Computed values

r2SCAN run on InGaZnO4 (amorphous), 11 O atoms (those within 4 Å of the defect) at an O vacancy (charge +2; the missing O was bonded to 2 In and 1 Ga; nearest metals Ga at 2.1 Å, In at 2.5 Å, In at 2.5 Å, Ga at 2.6 Å and Ga at 3.3 Å) (remark: not checked against measurements; a learned potential made the glass; without the cell's charged background, about 0.2 eV higher per unit of positive charge) finished: average initial-state O 1s BE shift vs. the same atoms in the defect-free cell = 0.24 eV
r2SCAN run on amorphous In-Ga-Zn oxide (In:Ga:Zn = 5:1:6), 90 O atoms, defect-free, quenched sample 2 (remark: not checked against measurements; a learned potential made the glass) finished: mean O 1s core-level binding-energy shift in the initial-state approximation for the 5 sites bonded to 4 In, with respect to the mean of all O sites = 0.23 eV, mean initial-state O 1s BE shift from the all-site mean for the 8 sites with 1 In, 1 Ga and 2 Zn nearest neighbours = 0.13 eV, O 1s XPS binding energy shift from the all-O average (initial-state approximation, mean of the 15 sites bonded to 1 In and 3 Zn) = 0.03 eV, mean O 1s core-level binding-energy shift in the initial-state approximation for the 4 sites bonded to 4 Zn, with respect to the mean of all O sites = -0.08 eV
r2SCAN run on indium zinc oxide (amorphous, 1 In per 1 Zn), 11 non-hydroxyl O atoms (those within 4 Å of the defect) at interstitial H (charge +1; as a hydroxyl; nearest metals Zn at 2.5 Å, In at 2.6 Å, In at 2.6 Å, Zn at 2.6 Å and Zn at 2.9 Å) (remark: not checked against measurements; a learned potential made the glass; includes a lasting rearrangement of the glass; without the cell's charged background, about 0.2 eV higher per unit of positive charge) finished: average initial-state O 1s BE shift vs. the same atoms in the defect-free cell = -0.01 eV
r2SCAN run on amorphous mixed oxide of indium, gallium and zinc in the atomic proportions 10:1:1, 14 O atoms (those within 4 Å of the defect) at an O vacancy holding one H (charge -1; as H on metal; the missing O was bonded to 4 In; nearest metals In at 2.2 Å, In at 2.2 Å, In at 2.2 Å, In at 2.3 Å and In at 3.6 Å) (remark: not checked against measurements; a learned potential made the glass; it may ionize in a larger cell; metals trap two of the electrons, and in HSE06 such forms are almost never as stable as charge +1; without the cell's charged background, about 0.2 eV higher per unit of positive charge) finished: average initial-state O 1s BE shift vs. the same atoms in the defect-free cell = -0.11 eV
r2SCAN run on amorphous mixed oxide of indium, gallium and zinc in the atomic proportions 1:1:2, 12 non-hydroxyl O atoms (those within 4 Å of the defect) at interstitial H (charge +1; as a hydroxyl; nearest metals Ga at 2.4 Å, Zn at 2.6 Å, Zn at 2.8 Å, Ga at 2.8 Å and In at 3.0 Å) (remark: not checked against measurements; a learned potential made the glass; without the cell's charged background, about 0.2 eV higher per unit of positive charge) finished: average initial-state O 1s BE shift vs. the same atoms in the defect-free cell = 0.10 eV
r2SCAN run on amorphous mixed oxide of indium, gallium and zinc in the atomic proportions 2:1:1, 12 O atoms (those within 4 Å of the defect) at interstitial H (charge -1; as H on metal; nearest metals In at 1.9 Å, In at 1.9 Å, In at 2.9 Å, Zn at 3.3 Å and Ga at 3.4 Å) (remark: not checked against measurements; a learned potential made the glass; usually not the lowest form at this charge; without the cell's charged background, about 0.2 eV higher per unit of positive charge) finished: average initial-state O 1s BE shift vs. the same atoms in the defect-free cell = -0.02 eV
r2SCAN run on amorphous mixed oxide of indium, gallium and zinc in the atomic proportions 1:4:1, 11 O atoms (those within 4 Å of the defect) at interstitial H (charge -1; as H on metal; nearest metals Ga at 1.6 Å, Ga at 2.2 Å, Ga at 3.2 Å, Ga at 3.3 Å and In at 3.4 Å) (remark: not checked against measurements; a learned potential made the glass; usually not the lowest form at this charge; includes a lasting rearrangement of the glass; without the cell's charged background, about 0.2 eV higher per unit of positive charge) finished: average initial-state O 1s BE shift vs. the same atoms in the defect-free cell = 0.03 eV
r2SCAN run on Ga2O3 (amorphous), 13 O atoms (those within 4 Å of the defect) at interstitial H (charge -1; as H on metal; nearest metals Ga at 1.6 Å, Ga at 2.8 Å, Ga at 2.9 Å, Ga at 3.0 Å and Ga at 3.2 Å) (remark: not checked against measurements; a learned potential made the glass; usually not the lowest form at this charge; without the cell's charged background, about 0.2 eV higher per unit of positive charge) finished: average initial-state O 1s BE shift vs. the same atoms in the defect-free cell = -0.20 eV
r2SCAN run on amorphous mixed oxide of indium, gallium and zinc in the atomic proportions 3:1:1, 11 O atoms (those within 4 Å of the defect) at an O vacancy (charge +2; the missing O was bonded to 4 In; nearest metals In at 2.3 Å, In at 2.4 Å, In at 2.5 Å, In at 2.6 Å and In at 3.6 Å) (remark: not checked against measurements; a learned potential made the glass; without the cell's charged background, about 0.2 eV higher per unit of positive charge) finished: average initial-state O 1s BE shift vs. the same atoms in the defect-free cell = 0.42 eV
r2SCAN run on amorphous In-Ga oxide (In:Ga = 1:1), 14 O atoms (those within 4 Å of the defect) at an O vacancy (charge 0; the missing O was bonded to 3 In and 1 Ga; nearest metals Ga at 1.8 Å, In at 1.8 Å, In at 2.2 Å, In at 2.5 Å and Ga at 3.3 Å) (remark: not checked against measurements; a learned potential made the glass) finished: average initial-state O 1s BE shift vs. the same atoms in the defect-free cell = 0.02 eV
r2SCAN run on In2O3 (amorphous), 108 O atoms, quenched, defect-free, sample ID 3 (remark: not checked against measurements; a learned potential made the glass) finished: mean O 1s core-level binding-energy shift in the initial-state approximation for the 40 sites bonded to 3 In, with respect to the mean of all O sites = -0.23 eV, mean O 1s core-level binding-energy shift in the initial-state approximation for the 67 sites bonded to 4 In, with respect to the mean of all O sites = 0.13 eV